Calculated properties

compound & system & method & remark & result \\
\hline
aqueous [Fe(C3H4N2)2(H2O)4]³⁺ & octahedral, sextet, ligand bound by 2 ring N, protonated at ring N ×2; ligand, in any protonation state: imidazole & B3LYP-D4/C-PCM with no outer waters & - & O-H bond distance (most positive H) 0.973 angstrom; zero-point energy (ZPE) 645.8 kJ/mol; Fe coordination number 6 \\
aqueous [Ru(C$_{6}$H$_{8}$N$_{3}$O$_{2}$)(H$_{2}$O)$_{3}$]²⁺ ion & octahedral, doublet, ligand bound by 1 amine N, 1 carboxyl O and 1 ring N, protonated at ring N; ligand, in any protonation state: L-histidinate & B3LYP-D4/C-PCM with no outer waters & - & O-H bond distance (most positive H) 0.973 angstrom; zero-point energy (ZPE) 607.1 kJ/mol; Ru coordination number 6 \\
monoanion [Nb(O$_{2}$)$_{3}$(H$_{2}$O)]⁻ in water solution & roughly capped octahedral, singlet, ligand bound by 6 O; ligand, in any protonation state: peroxide & B3LYP-D4/C-PCM with no outer waters & - & O-H bond distance (most positive H) 0.973 angstrom; zero-point energy (ZPE) 107.6 kJ/mol; Nb coordination number 7 \\
Co(C$_{2}$H$_{4}$O$_{7}$P$_{2}$)(H$_{2}$O)$_{4}$²⁻ (aq) & octahedral, quartet, ligand bound by 2 phosphoryl O, protonated at alcohol O; ligand, in any protonation state: 1-hydroxyethane-1,1-diphosphonate & B3LYP-D4/C-PCM with no outer waters & - & O-H bond distance (most positive H) 0.971 angstrom; zero-point energy (ZPE) 481.5 kJ/mol; Co coordination number 6 \\
aqueous [AsO2(HO2)2(OH)]²⁻ & trigonal bipyramidal, singlet, ligand bound by 2 O, protonated at O ×2; ligand, in any protonation state: peroxide & B3LYP-D4/C-PCM with no outer waters & - & O-H bond distance (most positive H) 0.972 angstrom; zero-point energy (ZPE) 140.2 kJ/mol; As coordination number 5 \\
[HfF$_{3}$(H$_{2}$O)$_{5}$]⁺ cation in water & DD-8 geometry, singlet & B3LYP-D4/C-PCM with no outer waters & a structure keeps a stray imaginary mode & O-H bond distance (most positive H) 0.972 angstrom; zero-point energy (ZPE) 340.2 kJ/mol; Hf coordination number 8 \\
aqueous [AuBr(H$_{2}$O)$_{3}$]²⁺ ion & square planar, S = 0 & B3LYP-D4/C-PCM with no outer waters & - & O-H bond distance (most positive H) 0.982 angstrom; zero-point energy (ZPE) 208.6 kJ/mol; Au coordination number 4 \\
aqueous-phase [Ga(C$_{3}$H$_{10}$N$_{2}$)(H$_{2}$O)$_{4}$]3+ & octahedral, singlet, ligand bound by 2 amine N; ligand, in any protonation state: 1,3-diaminopropane & B3LYP-D4/C-PCM with no outer waters & - & O-H bond distance (most positive H) 0.974 angstrom; zero-point energy (ZPE) 648.9 kJ/mol; Ga coordination number 6 \\
[ReO$_{3}$(HO$_{2}$)(H$_{2}$O$_{2}$)(H$_{2}$O)] (solvent: water) & distorted octahedral, singlet, ligand bound by 1 O and 1 OH, protonated at O ×2 and coordinated O; ligand, in any protonation state: peroxide & B3LYP-D4/C-PCM with no outer waters & - & O-H bond distance (most positive H) 0.973 angstrom; zero-point energy (ZPE) 213.0 kJ/mol; Re coordination number 6 \\
aqueous [CeF4(H2O)4] & dodecahedral, singlet & B3LYP-D4/C-PCM with no outer waters & - & O-H bond distance (most positive H) 0.971 angstrom; zero-point energy (ZPE) 265.2 kJ/mol; Ce coordination number 8 \\
Co(SO$_{4}$)$_{2}$(H$_{2}$O)$_{4}$²⁻ (aq) & octahedral, quartet, ligand bound by 2 sulfuryl O; ligand, in any protonation state: sulfate & B3LYP-D4/C-PCM with no outer waters & - & O-H bond distance (most positive H) 0.970 angstrom; zero-point energy (ZPE) 354.0 kJ/mol; Co coordination number 6 \\
aqueous [VF(H2O)5]²⁺ & octahedral, triplet & B3LYP-D4/C-PCM with no outer waters & - & O-H bond distance (most positive H) 0.973 angstrom; zero-point energy (ZPE) 329.8 kJ/mol; V coordination number 6 \\
[Cu(C$_{2}$H$_{4}$NO$_{2}$)(H$_{2}$O)$_{3}$]⁺ cation in water & square pyramidal, doublet, ligand bound by 1 O on N and 1 carbonyl O, protonated at amide N; ligand, in any protonation state: acetohydroxamate & B3LYP-D4/C-PCM with no outer waters & - & O-H bond distance (most positive H) 0.972 angstrom; zero-point energy (ZPE) 370.2 kJ/mol; Cu coordination number 5 \\
Zr(OH)$_{6}$²⁻ (aq) & singlet octahedral complex & B3LYP-D4/C-PCM with no outer waters & - & O-H bond distance (most positive H) 0.967 angstrom; zero-point energy (ZPE) 187.1 kJ/mol; harmonic vibrational frequency for symmetric stretching of the bonds to zirconium 535 1/cm; Zr coordination number 6 \\
C$_{2}$HO$_{4}$⁻ anion in water & singlet, protonated at carboxyl O; ligand, in any protonation state: oxalate & B3LYP-D4/C-PCM with no outer waters & - & O-H bond distance (most positive H) 0.986 angstrom; zero-point energy (ZPE) 94.1 kJ/mol \\
aqueous [Ru(C$_{4}$H$_{5}$O$_{6}$)(H$_{2}$O)$_{4}$]²⁺ ion & octahedral, doublet, ligand bound by 1 alcohol O and 1 carboxyl O, protonated at alcohol O and carboxyl O ×2; ligand, in any protonation state: L-tartrate & B3LYP-D4/C-PCM with no outer waters & - & O-H bond distance (most positive H) 0.980 angstrom; zero-point energy (ZPE) 547.9 kJ/mol; Ru coordination number 6 \\